{"compound": "monoclinic MnPd6Zn3", "space_group": "#11", "method": "r2SCAN", "mean Bader charge (Mn) [e]": 0.89, "mean Bader charge (Pd) [e]": -0.40, "mean Bader charge (Zn) [e]": 0.50}
{"compound": "orthorhombic ZrTiPd4", "space_group": "#63", "method": "r2SCAN", "mean Bader charge (Zr) [e]": 1.68, "mean Bader charge (Ti) [e]": 1.47, "mean Bader charge (Pd) [e]": -0.79}
{"compound": "orthorhombic La2MnN3", "space_group": "#71", "method": "r2SCAN", "mean Bader charge (La) [e]": 1.83, "mean Bader charge (Mn) [e]": 1.26, "mean Bader charge (N) [e]": -1.64}
{"compound": "MoCuP2", "space_group": "P63/mmc", "method": "r2SCAN", "mean Bader charge (Mo) [e]": 0.94, "mean Bader charge (Cu) [e]": 0.38, "mean Bader charge (P) [e]": -0.66}
{"compound": "orthorhombic Si", "space_group": "#63", "method": "r2SCAN", "mean Bader charge (Si) [e]": 0.00}
{"compound": "Ti3CoIr2", "space_group": "Cmmm", "method": "r2SCAN", "mean Bader charge (Ti) [e]": 1.47, "mean Bader charge (Co) [e]": -0.87, "mean Bader charge (Ir) [e]": -1.77}
{"compound": "monoclinic NH4Y(SO4)2·H2O", "space_group": "#14", "method": "r2SCAN", "mean Bader charge (N) [e]": -1.15, "mean Bader charge (H) [e]": 0.55, "mean Bader charge (Y) [e]": 2.39, "mean Bader charge (S) [e]": 4.10, "mean Bader charge (O) [e]": -1.41}
{"compound": "BaSrInGa", "space_group": "Amm2", "method": "r2SCAN", "mean Bader charge (Ba) [e]": 1.11, "mean Bader charge (Sr) [e]": 1.30, "mean Bader charge (In) [e]": -1.16, "mean Bader charge (Ga) [e]": -1.26}
{"compound": "CsTaCl2F4", "space_group": "P42/mcm", "method": "r2SCAN", "mean Bader charge (Cs) [e]": 0.94, "mean Bader charge (Ta) [e]": 3.10, "mean Bader charge (Cl) [e]": -0.62, "mean Bader charge (F) [e]": -0.70}
{"compound": "K3Na2TlCl6", "space_group": "C2/m", "method": "r²SCAN+rVV10", "mean Bader charge (K) [e]": 0.84, "mean Bader charge (Na) [e]": 0.89, "mean Bader charge (Tl) [e]": 0.70, "mean Bader charge (Cl) [e]": -0.84}
{"compound": "tetragonal GdPdAuSi2", "space_group": "#119", "method": "r2SCAN", "mean Bader charge (Gd) [e]": 1.65, "mean Bader charge (Pd) [e]": -0.69, "mean Bader charge (Au) [e]": -1.04, "mean Bader charge (Si) [e]": 0.04}
{"compound": "orthorhombic TiRuPtCu", "space_group": "#47", "method": "r2SCAN", "mean Bader charge (Ti) [e]": 1.54, "mean Bader charge (Ru) [e]": -0.48, "mean Bader charge (Pt) [e]": -1.09, "mean Bader charge (Cu) [e]": 0.03}
{"compound": "monoclinic Ra2P7I", "space_group": "#11", "method": "r²SCAN+rVV10", "mean Bader charge (Ra) [e]": 1.50, "mean Bader charge (P) [e]": -0.32, "mean Bader charge (I) [e]": -0.75}
{"compound": "orthorhombic RbAc2AgS4", "space_group": "#63", "method": "r²SCAN+rVV10", "mean Bader charge (Rb) [e]": 0.83, "mean Bader charge (Ag) [e]": 0.26, "mean Bader charge (Ac) [e]": 2.05, "mean Bader charge (S) [e]": -1.30}
{"compound": "orthorhombic Rb3AcO3", "space_group": "#74", "method": "r²SCAN+rVV10", "mean Bader charge (Rb) [e]": 0.78, "mean Bader charge (Ac) [e]": 2.08, "mean Bader charge (O) [e]": -1.47}
{"compound": "hexagonal NbS2", "space_group": "#187", "method": "r²SCAN+rVV10", "mean Bader charge (Nb) [e]": 1.74, "mean Bader charge (S) [e]": -0.87}
{"compound": "La2IrB10", "space_group": "Pbam", "method": "r2SCAN", "mean Bader charge (La) [e]": 1.75, "mean Bader charge (Ir) [e]": -0.58, "mean Bader charge (B) [e]": -0.29}
{"compound": "monoclinic Ni2Rh3Pt", "space_group": "#12", "method": "r2SCAN", "mean Bader charge (Ni) [e]": 0.28, "mean Bader charge (Rh) [e]": -0.02, "mean Bader charge (Pt) [e]": -0.50}
{"compound": "tetragonal PtInSi", "space_group": "#129", "method": "r2SCAN", "mean Bader charge (Pt) [e]": -1.78, "mean Bader charge (In) [e]": 0.57, "mean Bader charge (Si) [e]": 1.21}
{"compound": "Zr3SbSe8", "space_group": "R-3m", "method": "r²SCAN+rVV10", "mean Bader charge (Zr) [e]": 2.04, "mean Bader charge (Sb) [e]": 1.17, "mean Bader charge (Se) [e]": -0.91}
{"compound": "monoclinic C8H4Cu3N7", "space_group": "#15", "method": "r²SCAN+rVV10", "mean Bader charge (Cu) [e]": 0.73, "mean Bader charge (C) [e]": 0.43, "mean Bader charge (N) [e]": -0.87, "mean Bader charge (H) [e]": 0.11}
{"compound": "TiNbS4", "space_group": "C2/m", "method": "r²SCAN+rVV10", "mean Bader charge (Ti) [e]": 1.80, "mean Bader charge (Nb) [e]": 1.91, "mean Bader charge (S) [e]": -0.93}
{"compound": "monoclinic Ni2Ru2Rh", "space_group": "#12", "method": "r2SCAN", "mean Bader charge (Ni) [e]": 0.06, "mean Bader charge (Ru) [e]": 0.05, "mean Bader charge (Rh) [e]": -0.22}
{"compound": "YZn2Sn", "space_group": "P4/mmm", "method": "r2SCAN", "mean Bader charge (Y) [e]": 1.49, "mean Bader charge (Zn) [e]": -0.37, "mean Bader charge (Sn) [e]": -0.75}
{"compound": "trigonal Sr3ZnTa2O9", "space_group": "#164", "method": "r2SCAN", "mean Bader charge (Sr) [e]": 1.65, "mean Bader charge (Zn) [e]": 1.41, "mean Bader charge (Ta) [e]": 2.97, "mean Bader charge (O) [e]": -1.37}
{"compound": "tetragonal Ba2Pd5Sb", "space_group": "#107", "method": "r2SCAN", "mean Bader charge (Ba) [e]": 1.31, "mean Bader charge (Pd) [e]": -0.53, "mean Bader charge (Sb) [e]": 0.06}
{"compound": "Rb3U3NpS8", "space_group": "R-3m", "method": "r²SCAN+rVV10", "mean Bader charge (Rb) [e]": 0.81, "mean Bader charge (U) [e]": 1.99, "mean Bader charge (Np) [e]": 1.88, "mean Bader charge (S) [e]": -1.28}
{"compound": "cubic Mo", "space_group": "#223", "method": "r2SCAN", "mean Bader charge (Mo) [e]": 0.00}
{"compound": "orthorhombic SrLaCuS3", "space_group": "#63", "method": "r2SCAN", "mean Bader charge (Sr) [e]": 1.56, "mean Bader charge (La) [e]": 1.88, "mean Bader charge (Cu) [e]": 0.39, "mean Bader charge (S) [e]": -1.27}
{"compound": "trigonal LiSrScCl6", "space_group": "#163", "method": "r²SCAN+rVV10", "mean Bader charge (Li) [e]": 0.91, "mean Bader charge (Sr) [e]": 1.66, "mean Bader charge (Sc) [e]": 2.03, "mean Bader charge (Cl) [e]": -0.77}
{"compound": "rhombohedral Ca4Ag2AuZn", "space_group": "#166", "method": "r2SCAN", "mean Bader charge (Ca) [e]": 1.34, "mean Bader charge (Ag) [e]": -1.28, "mean Bader charge (Au) [e]": -1.65, "mean Bader charge (Zn) [e]": -1.15}
{"compound": "hexagonal Sc3Pd2Ga3", "space_group": "#189", "method": "r2SCAN", "mean Bader charge (Sc) [e]": 1.57, "mean Bader charge (Pd) [e]": -1.47, "mean Bader charge (Ga) [e]": -0.59}